Computed values

When the complex formed by an interstitial O atom and an interstitial F atom in 4H-SiC (space group P63mc) (4H polytype, charge 0, spin 1/2, about Cs symmetry, nucleus: C with 4 Si at 1.89 to 1.91 Å, 2.79 Å from the atom with the most spin) is calculated with HSE06 (remark: this charge is never the stable one), the principal ¹³C hyperfine value (smallest in size) is 54.3 MHz, the principal ¹³C hyperfine value (middle in size) is 54.5 MHz, the principal ¹³C hyperfine value (largest in size) is 79.8 MHz and the core-polarization part of the isotropic ¹³C hyperfine coupling is -8.10 MHz.